[r2SCAN meta-GGA] MgIr3O6 (space group P21), (010) surface: surface energy = 1.47 J/m²
[r2SCAN meta-GGA] Ta35MoN18 (010) (space group Cm): surface energy = 3.02 J/m²
[r2SCAN meta-GGA] Re2O5 (space group C2/c), no spin: volume = 11.1 Å³ per atom
[r2SCAN meta-GGA] Rb2TcO4 (space group I4/mmm): largest atomic moment = 0.35 μB, magnetisation = 0.00 T, lead of parallel spins over the best other order = -40 meV per magnetic atom